DFT results

At the HSE level, a hafnium-on-germanium substitution neighboring a nitrogen-on-oxygen substitution in quartz-type GeO2 (charge +1, spin 1, about C1 symmetry, nucleus: O with 1 Ge at 1.74 Å and 1 Hf at 1.92 Å, 2.76 Å from the atom with the most spin) shows an isotropic ¹⁷O hyperfine coupling a of -6.14 MHz, an axial ¹⁷O hyperfine coupling b (A∥ = a + 2b) of -3.27 MHz, a quadrupole coupling eQVzz/h of ¹⁷O of -4.89 MHz, a field-gradient asymmetry η of 0.12, a net spin on the atom (in its Voronoi cell) of 0.037 electrons and a net s spin on the atom (in its PAW sphere) of 0.002 electrons.

At the LAK on r2SCAN geometries level, the P-4m2 phase of InAlP2 with cadmium substituted for 3.12% of its indium atoms (3.4×10²⁰ dopants per cm³) (ordered alloy, periodic array of neutral dopants, at the undoped r2SCAN lattice, no spin-orbit coupling) (remark: not checked against measurements) shows a Fermi level below the valence band edge of 0.119 eV and a Fermi level below the conduction band edge of 2.393 eV.

At the DD-RSH-CAM level, Ru on Zr's site in Pb2ZrTiO6 [R3m] (remark: less sure for a partly filled d or f shell) shows a transition level above valence band (-1/-2) of 2.50 eV and a transition level below conduction band (-1/-2) of 1.92 eV.

At the r²SCAN level, an In atom (bonded to 6 O; 2.82 Å from the defect) at interstitial H (charge -1; as a hydroxyl; nearest metals Zn at 2.1 Å, Zn at 2.4 Å, In at 2.7 Å, In at 2.8 Å and In at 2.9 Å) in amorphous In-Zn mixed oxide with a molar In-to-Zn ratio of 2:1 (remark: not checked against measurements; a learned potential made the glass; it may ionize in a larger cell; metals trap two of the electrons, and in HSE06 such forms are almost never as stable as charge +1; without the cell's charged background, about 0.2 eV higher per unit of positive charge; with the core hole its sign may differ) shows an initial-state In 1s binding-energy shift (relative to its element's mean in the defect-free film) of 0.88 eV and an initial-state In 1s binding-energy shift (relative to the same atom without the defect) of 0.13 eV.

According to DFT-LDA, antipolar orthorhombic (Pbca) Hf0.5Zr0.5O2 with Ce on 12.5% of the cation sites (clamped to the polar phase's (111) plane at 0% biaxial strain, in its own lowest orientation, one quasi-random Hf14Zr14Ce4O64 cell) (remark: not checked against measurements) has a shortest edge of the pseudocubic cell of 5.043 Å, a middle edge of the pseudocubic cell of 5.078 Å and a longest edge of the pseudocubic cell of 5.223 Å.

At the rev-vdW-DF2 level, the band of the skeletal bend at Hf bonded to six O (mixed with the Mo-O stretch of O bonded to two Hf and Mo; skeletal bend at Mo bonded to Cl and five O; one mode per cell) at the reacting site before the step O-H* + O-MoO2Cl* → (O)2MoO2* + HCl (earlier: MoO2Cl2 binds at O-H and loses Cl as HCl) on hydroxyl-covered monoclinic HfO2(001) with 7.6 bridged OH groups per nm² (1.1 nm² cell) (remark: such values missed their lab check in r2SCAN+rVV10; less sure, as it couples to atoms that were held) shows a harmonic wavenumber of 614 cm-1.

According to PBEsol on r2SCAN+rVV10 geometries, rock-salt-structured ZnO with Zn-site Be substitution (4 in 16 f.u.) (one quasi-random cell, stress-free, space group P1, pseudocubic axes a ≤ b ≤ c) (remark: this method missed its lab check; the rock-salt cell is probably only metastable; the rock-salt cell is far from its ideal form; functionals give different forms of the rock-salt cell) has an optical permittivity along a of 4.64, an optical permittivity along b of 4.65 and an optical permittivity along c of 4.66.

At the HSE06 on r2SCAN geometries level, a Zn atom (bonded to 4 O at 1.92 to 2.03 Å) in amorphous Ga-Zn mixed oxide with a molar Ga-to-Zn ratio of 1:1 (defect-free, quenched sample 6) (remark: such values missed their lab check; a learned potential made the glass) shows a quadrupole coupling C_Q of ⁶⁷Zn of 24.8 MHz.

At the HSE06 (partly with r2SCAN force constants) + T-matrix and Boltzmann transport level, titanium in an interstitial position in w-AlN (charge +2, 2 unpaired electrons, no free-carrier scattering, 1e20 defects/cm³) (remark: the same calculation in r2SCAN missed its lab check on dopants that give free carriers; the defect's scattering is probably a little low; leaves out scattering by the defect's spin or reorientation) shows a mean phonon-defect scattering rate from the force-constant change alone (2 THz) of 0.43 ns⁻¹, a mean phonon-defect scattering rate from the force-constant change alone (3 THz) of 3.2 ns⁻¹, a mean phonon-defect scattering rate from the force-constant change alone (4 THz) of 22 ns⁻¹, a mean phonon-defect scattering rate from the force-constant change alone (6 THz) of 83 ns⁻¹, a mean phonon-defect scattering rate from the force-constant change alone (8 THz) of 150 ns⁻¹ and a mean phonon-defect scattering rate from the force-constant change alone (12 THz) of 210 ns⁻¹.

At the r²SCAN level, an isolated Co atom dissolved in bond-switching-generated amorphous SiO2 of standard density (charge +2, Fermi level at mid-gap, mean over cells' lowest sites) (remark: not checked against measurements; the glass is a bond-switching model) shows a solution energy (against bulk Co) of 3.90 eV and a solution energy (against a free Co atom) of -0.73 eV.

At the r2SCAN+rVV10//rev-vdW-DF2 level, the dissociation of adsorbed IrF6 into adsorbed IrF5 and F on CH3-precovered Ir(211) (6.4 CH3 per nm²) (1.09 nm² cell) (remark: the same calculation in rev-vdW-DF2 missed its lab check on clean surfaces' barriers) shows an activation barrier from the adsorbed reactant of 0.27 eV and an energy of the transition state relative to the gas-phase reactant of -2.71 eV.

At the r²SCAN level, Au migration by the vacancy mechanism in RuAl [Pm-3m] (starting from Au on Al's site and a vacancy of Al, whose lowest pair has Au moved to Ru's site, rich limits set by the pure elements or spontaneous vacancies, ignoring other compounds) (remark: this method missed its lab check; a structure wasn't relaxed in its final electronic state; the lowest pair isn't fully relaxed; a lower, disordered structure isn't counted; an upper bound; the vacancy wasn't relaxed in its final electronic state; diffusion in real samples may be far faster) shows an activation energy of diffusion with equilibrium vacancies (Ru-rich) of 5.30 eV and an activation energy of diffusion with equilibrium vacancies (Al-rich) of 6.72 eV.